When interstitial H near the interface of amorphous Al2O3 on bixbyite In2O3(001) (0.9 Å into the bixbyite In2O3 from interface 1, bonded to 1 O at charge +1, bonded to 1 Al + 1 In at charge -1) is calculated with HSE (remark: one site in one model; this method missed its lab check), the isotropic 1H hyperfine splitting constant of the atom bearing the most spin density, in the 0 charge state is 1000.9 MHz.
When interstitial H near the SiO$_2$/GaN(1$\bar{1}$00) interface (site in a-SiO$_2$ at 3.5 Å from interface no. 2, bound to 1 O in the +1 state and to 1 Si in the -1 state) is calculated with HSE (remark: one site in one model; this method missed its lab check), the isotropic 1H hyperfine splitting constant of the atom bearing the most spin density, in the 0 charge state is 1458.8 MHz.